Relaxed structures from a DFT study of SiMe3(NMe2) adsorbed on β-Si3N4(0001) with 6.0 Cl and 6.0 NH per nm²

They can include metastable forms and reference structures, such as a clean host or a free molecule. Learned potentials proposed many of the starting structures, and made any amorphous part.

A slab (C5Cl9H42N61Si46), relaxed in r2SCAN+rVV10 with the first 60 atoms held:
163
Lattice="13.1581 0 0 -6.5791 11.3953 0 0 0 30" pbc="T T F"
H 10.907 0.976 5
H 6.859 1.361 5
H 1.971 1.461 5
H 4.328 4.775 5
H 0.28 5.159 5
H 8.55 5.26 5
H -2.251 8.573 5
H 6.859 8.957 5
H 1.971 9.058 5
H 4.546 1.866 5.36
H -0.657 2.727 5.36
H 9.268 3.005 5.359
H -2.033 5.664 5.36
H 5.922 6.525 5.36
H 2.689 6.803 5.359
H 4.546 9.463 5.36
H -0.657 10.323 5.36
H -3.89 10.602 5.359
N 8.772 0 6.197
Si 10.487 0.212 6.197
Si 7.731 1.379 6.197
Si 1.52 2.207 6.197
N -0.203 2.392 6.197
N 4.609 2.426 6.197
N 8.752 2.779 6.197
N 2.193 3.798 6.197
Si 3.908 4.011 6.197
Si 1.152 5.177 6.197
Si 8.099 6.006 6.197
N -1.97 6.225 6.197
N 6.376 6.191 6.197
N 2.173 6.577 6.197
N -4.386 7.597 6.197
Si -2.672 7.809 6.197
Si 7.731 8.975 6.197
Si 1.52 9.804 6.197
N -0.203 9.989 6.197
N 4.609 10.023 6.197
N -4.406 10.375 6.197
N 4.386 0 7.649
N 10.985 1.02 7.649
N 1.97 1.372 7.649
N 6.782 1.406 7.649
Si 5.059 1.591 7.649
Si -1.152 2.42 7.649
Si 9.251 3.586 7.649
N -2.193 3.799 7.649
N 4.406 4.818 7.649
N 0.203 5.205 7.649
N 8.549 5.171 7.649
Si -1.52 5.389 7.649
Si 5.427 6.218 7.649
Si 2.672 7.384 7.649
N 4.386 7.597 7.649
N -2.173 8.617 7.649
N 1.97 8.969 7.649
N 6.782 9.003 7.649
Si 5.059 9.188 7.649
Si -1.152 10.017 7.649
Si -3.908 11.183 7.649
N 8.772 0 9.104
Si 10.488 0.205 9.098
Si 7.736 1.384 9.097
Si 1.513 2.209 9.098
N -0.214 2.388 9.098
N 4.616 2.418 9.098
N 8.755 2.789 9.096
N 2.193 3.798 9.105
Si 3.909 4.004 9.098
Si 1.157 5.182 9.098
Si 8.091 6.008 9.098
N -1.961 6.217 9.097
N 6.364 6.187 9.098
N 2.176 6.588 9.098
N -4.386 7.597 9.105
Si -2.67 7.802 9.098
Si 7.735 8.981 9.098
Si 1.512 9.806 9.098
N -0.215 9.985 9.098
N 4.618 10.015 9.098
N -4.404 10.387 9.098
N 6.785 1.39 10.547
N 4.386 0 10.648
N 10.968 1.025 10.551
N 1.982 1.383 10.551
Si 5.07 1.587 10.557
Si -1.161 2.412 10.557
Si 9.25 3.596 10.556
N -2.192 3.799 10.645
N 4.388 4.824 10.551
N 0.207 5.188 10.551
N 8.562 5.182 10.55
Si -1.509 5.385 10.556
Si 5.418 6.211 10.558
Si 2.669 7.395 10.558
N 4.386 7.597 10.649
N -2.19 8.621 10.551
N 1.981 8.98 10.551
N 6.786 8.986 10.551
Si 5.069 9.185 10.558
Si -1.161 10.01 10.558
Si -3.91 11.193 10.558
N -0.143 2.392 11.923
N 4.577 2.479 11.922
N 8.725 2.723 11.918
N 6.437 6.19 11.922
N -2.002 6.276 11.922
N 2.142 6.523 11.923
N -0.144 9.99 11.924
N 4.579 10.078 11.924
N -4.436 10.32 11.923
Si 10.462 0.221 11.993
Si 7.733 1.358 11.991
Si 1.535 2.222 11.993
Si 3.885 4.017 11.993
Si 1.156 5.154 11.993
Si 8.116 6.019 11.993
Si -2.693 7.815 11.993
Si 7.735 8.952 11.993
Si 1.535 9.82 11.992
N 8.771 -0.001 12.058
N 2.192 3.797 12.062
N 8.772 7.595 12.061
H 4.591 1.955 12.789
H -0.601 2.654 12.787
H 9.177 2.989 12.784
H -2.003 5.747 12.785
H 5.981 6.456 12.786
H 2.602 6.785 12.786
H 4.577 9.55 12.787
H -0.597 10.268 12.786
H -3.974 10.58 12.785
Cl 10.957 1.099 13.801
Cl 2.04 1.346 13.798
Cl 6.728 1.361 13.789
Cl 4.389 4.896 13.797
Cl 0.144 5.15 13.797
Cl 8.623 5.144 13.798
Cl -2.191 8.69 13.797
Cl 2.044 8.944 13.797
Cl 6.723 8.947 13.797
H -2.067 11.37 15.336
H 4.224 2.344 15.754
H 1.785 11.168 15.903
H 8.097 2.927 16.024
H -0.81 10.468 16.19
C -1.555 11.257 16.304
N 5.645 1.108 16.688
C 4.696 2.199 16.735
H 5.191 3.134 17
H -2.312 10.914 17.026
C 1.656 11.177 16.988
C 7.983 2.823 17.105
H 1.267 10.203 17.292
H 2.647 11.282 17.438
Si 7.153 1.202 17.537
H 3.888 2.024 17.462
H 7.432 3.693 17.468
H 8.978 2.863 17.555
C 6.928 1.127 19.397
H 6.468 0.183 19.703
H 6.284 1.936 19.75
H 7.883 1.216 19.923

A slab (C5Cl9H42N61Si46), relaxed in r2SCAN+rVV10 with the first 60 atoms held:
163
Lattice="13.1581 0 0 -6.5791 11.3953 0 0 0 30" pbc="T T F"
H 10.907 0.976 5
H 6.859 1.361 5
H 1.971 1.461 5
H 4.328 4.775 5
H 0.28 5.159 5
H 8.55 5.26 5
H -2.251 8.573 5
H 6.859 8.957 5
H 1.971 9.058 5
H 4.546 1.866 5.36
H -0.657 2.727 5.36
H 9.268 3.005 5.359
H -2.033 5.664 5.36
H 5.922 6.525 5.36
H 2.689 6.803 5.359
H 4.546 9.463 5.36
H -0.657 10.323 5.36
H -3.89 10.602 5.359
N 8.772 0 6.197
Si 10.487 0.212 6.197
Si 7.731 1.379 6.197
Si 1.52 2.207 6.197
N -0.203 2.392 6.197
N 4.609 2.426 6.197
N 8.752 2.779 6.197
N 2.193 3.798 6.197
Si 3.908 4.011 6.197
Si 1.152 5.177 6.197
Si 8.099 6.006 6.197
N -1.97 6.225 6.197
N 6.376 6.191 6.197
N 2.173 6.577 6.197
N -4.386 7.597 6.197
Si -2.672 7.809 6.197
Si 7.731 8.975 6.197
Si 1.52 9.804 6.197
N -0.203 9.989 6.197
N 4.609 10.023 6.197
N -4.406 10.375 6.197
N 4.386 0 7.649
N 10.985 1.02 7.649
N 1.97 1.372 7.649
N 6.782 1.406 7.649
Si 5.059 1.591 7.649
Si -1.152 2.42 7.649
Si 9.251 3.586 7.649
N -2.193 3.799 7.649
N 4.406 4.818 7.649
N 0.203 5.205 7.649
N 8.549 5.171 7.649
Si -1.52 5.389 7.649
Si 5.427 6.218 7.649
Si 2.672 7.384 7.649
N 4.386 7.597 7.649
N -2.173 8.617 7.649
N 1.97 8.969 7.649
N 6.782 9.003 7.649
Si 5.059 9.188 7.649
Si -1.152 10.017 7.649
Si -3.908 11.183 7.649
N 8.772 0 9.105
Si 10.488 0.206 9.098
Si 7.736 1.383 9.098
Si 1.512 2.209 9.098
N -0.215 2.388 9.098
N 4.617 2.418 9.098
N 8.755 2.789 9.097
N 2.193 3.798 9.105
Si 3.909 4.004 9.098
Si 1.156 5.182 9.098
Si 8.091 6.008 9.097
N -1.961 6.217 9.098
N 6.364 6.187 9.097
N 2.175 6.588 9.097
N -4.386 7.597 9.104
Si -2.67 7.802 9.098
Si 7.736 8.98 9.098
Si 1.512 9.806 9.098
N -0.215 9.985 9.098
N 4.617 10.016 9.097
N -4.404 10.387 9.098
N 6.785 1.388 10.55
N 8.562 5.181 10.547
N 6.785 8.986 10.55
N 4.386 -0.001 10.649
N 10.968 1.026 10.551
N 1.983 1.383 10.551
Si 5.069 1.586 10.557
Si -1.16 2.413 10.558
Si 9.248 3.597 10.557
N -2.193 3.798 10.648
N 4.389 4.824 10.55
N 0.207 5.187 10.551
Si -1.51 5.386 10.558
Si 5.419 6.212 10.556
Si 2.669 7.395 10.557
N 4.385 7.597 10.646
N -2.19 8.621 10.552
N 1.982 8.98 10.551
Si 5.069 9.184 10.557
Si -1.16 10.008 10.558
Si -3.91 11.193 10.558
N -0.141 2.392 11.922
N 4.58 2.48 11.922
N 8.72 2.724 11.922
N 6.437 6.192 11.919
N -2.001 6.277 11.924
N 2.143 6.523 11.922
N -0.142 9.986 11.924
N 4.578 10.077 11.922
N -4.438 10.321 11.922
Si 10.465 0.22 11.992
Si 7.735 1.355 11.991
Si 1.538 2.223 11.993
Si 3.887 4.019 11.992
Si 1.156 5.154 11.993
Si 8.116 6.017 11.991
Si -2.695 7.815 11.993
Si 7.734 8.951 11.991
Si 1.537 9.818 11.993
N 8.772 -0.001 12.061
N 2.194 3.798 12.061
N 8.771 7.596 12.058
H 4.575 1.951 12.785
H -0.598 2.659 12.785
H 9.17 2.994 12.788
H -2.013 5.745 12.785
H 5.982 6.451 12.785
H 2.6 6.787 12.786
H 4.577 9.548 12.785
H -0.599 10.249 12.787
H -3.98 10.583 12.786
Cl 10.967 1.099 13.796
Cl 2.049 1.348 13.797
Cl 6.721 1.344 13.795
Cl 4.393 4.894 13.799
Cl 8.617 5.145 13.79
Cl 0.146 5.152 13.797
Cl -2.196 8.69 13.802
Cl 2.047 8.944 13.798
Cl 6.722 8.947 13.796
H -2.174 5.924 15.608
H 8.924 2.557 15.727
H 6.795 3.693 15.892
H 8.149 7.282 15.995
C 9.251 3.057 16.649
H 10.332 3.192 16.587
C -2.093 5.858 16.695
C 7.137 4.18 16.814
N 8.577 4.329 16.799
H -1.432 5.023 16.937
H 6.647 5.152 16.873
H -1.6 6.77 17.043
C 8.363 7.228 17.065
H -4.235 8.127 17.336
H 9.044 2.365 17.481
Si 9.372 5.71 17.477
H 7.414 7.266 17.605
H 6.784 3.568 17.658
C 9.573 5.595 19.338
H 10.155 4.715 19.622
H -3.074 6.473 19.742
H 8.602 5.521 19.833

A slab (C5Cl9H42N61Si46), relaxed in r2SCAN+rVV10 with the first 60 atoms held:
163
Lattice="13.1581 0 0 -6.5791 11.3953 0 0 0 30" pbc="T T F"
H 10.907 0.976 5
H 6.859 1.361 5
H 1.971 1.461 5
H 4.328 4.775 5
H 0.28 5.159 5
H 8.55 5.26 5
H -2.251 8.573 5
H 6.859 8.957 5
H 1.971 9.058 5
H 4.546 1.866 5.36
H -0.657 2.727 5.36
H 9.268 3.005 5.359
H -2.033 5.664 5.36
H 5.922 6.525 5.36
H 2.689 6.803 5.359
H 4.546 9.463 5.36
H -0.657 10.323 5.36
H -3.89 10.602 5.359
N 8.772 0 6.197
Si 10.487 0.212 6.197
Si 7.731 1.379 6.197
Si 1.52 2.207 6.197
N -0.203 2.392 6.197
N 4.609 2.426 6.197
N 8.752 2.779 6.197
N 2.193 3.798 6.197
Si 3.908 4.011 6.197
Si 1.152 5.177 6.197
Si 8.099 6.006 6.197
N -1.97 6.225 6.197
N 6.376 6.191 6.197
N 2.173 6.577 6.197
N -4.386 7.597 6.197
Si -2.672 7.809 6.197
Si 7.731 8.975 6.197
Si 1.52 9.804 6.197
N -0.203 9.989 6.197
N 4.609 10.023 6.197
N -4.406 10.375 6.197
N 4.386 0 7.649
N 10.985 1.02 7.649
N 1.97 1.372 7.649
N 6.782 1.406 7.649
Si 5.059 1.591 7.649
Si -1.152 2.42 7.649
Si 9.251 3.586 7.649
N -2.193 3.799 7.649
N 4.406 4.818 7.649
N 0.203 5.205 7.649
N 8.549 5.171 7.649
Si -1.52 5.389 7.649
Si 5.427 6.218 7.649
Si 2.672 7.384 7.649
N 4.386 7.597 7.649
N -2.173 8.617 7.649
N 1.97 8.969 7.649
N 6.782 9.003 7.649
Si 5.059 9.188 7.649
Si -1.152 10.017 7.649
Si -3.908 11.183 7.649
N 8.772 0 9.104
Si 10.488 0.205 9.098
Si 7.736 1.384 9.098
Si 1.513 2.209 9.098
N -0.214 2.389 9.097
N 4.618 2.419 9.098
N 8.755 2.79 9.097
N 2.193 3.799 9.104
Si 3.91 4.004 9.099
Si 1.157 5.182 9.098
Si 8.091 6.008 9.098
N -1.961 6.218 9.097
N 6.364 6.187 9.098
N 2.176 6.588 9.098
N -4.386 7.597 9.105
Si -2.67 7.803 9.098
Si 7.736 8.981 9.098
Si 1.512 9.806 9.098
N -0.215 9.985 9.098
N 4.617 10.015 9.098
N -4.403 10.386 9.098
N 10.968 1.026 10.549
N 1.983 1.383 10.548
N 4.386 0 10.648
N 6.786 1.39 10.55
Si 5.07 1.587 10.558
Si -1.16 2.414 10.556
Si 9.249 3.598 10.556
N -2.193 3.8 10.645
N 4.39 4.823 10.552
N 0.207 5.188 10.551
N 8.561 5.183 10.551
Si -1.51 5.386 10.557
Si 5.418 6.211 10.558
Si 2.669 7.395 10.558
N 4.385 7.597 10.649
N -2.19 8.622 10.551
N 1.982 8.98 10.551
N 6.785 8.985 10.551
Si 5.069 9.184 10.557
Si -1.16 10.01 10.558
Si -3.909 11.194 10.557
N -0.142 2.395 11.919
N 4.578 2.478 11.924
N 8.724 2.726 11.92
N 6.437 6.19 11.924
N -2.001 6.278 11.922
N 2.14 6.523 11.923
N -0.142 9.989 11.924
N 4.579 10.078 11.922
N -4.436 10.321 11.921
Si 10.464 0.221 11.99
Si 7.736 1.358 11.992
Si 1.536 2.219 11.993
Si 3.885 4.016 11.994
Si 1.156 5.152 11.992
Si 8.116 6.021 11.993
Si -2.693 7.817 11.993
Si 7.736 8.954 11.992
Si 1.536 9.82 11.993
N 8.772 0 12.058
N 2.193 3.797 12.059
N -4.387 7.597 12.062
H 4.573 1.948 12.787
H -0.599 2.653 12.784
H 9.179 2.991 12.785
H -2.002 5.75 12.785
H 5.979 6.452 12.788
H 2.599 6.786 12.787
H 4.572 9.549 12.785
H -0.597 10.262 12.786
H -3.991 10.596 12.788
Cl 10.963 1.101 13.795
Cl 2.034 1.343 13.792
Cl 6.729 1.353 13.794
Cl 4.386 4.893 13.801
Cl 0.144 5.145 13.799
Cl 8.626 5.148 13.798
Cl -2.191 8.693 13.798
Cl 2.049 8.947 13.798
Cl 6.723 8.955 13.798
H 4.321 0.018 15.238
H -0.138 0.922 15.987
H -4.372 9.269 16.039
C 4.531 0.239 16.287
H 1.369 2.819 16.299
H 4.795 1.298 16.352
H 6.877 10.736 16.635
H -1.164 11.06 16.579
C 0.358 0.413 16.823
N 1.735 0.843 16.926
C 1.848 2.273 17.124
C -4.023 9.432 17.061
H 2.896 2.581 17.152
H -3.16 8.779 17.219
Si -3.524 11.206 17.358
H -0.223 0.635 17.733
H -4.81 9.103 17.744
H 1.373 2.605 18.06
C 3.556 0.038 19.151
H 3.84 1.074 19.355
H -2.168 10.804 19.41
H -3.843 11.177 19.827
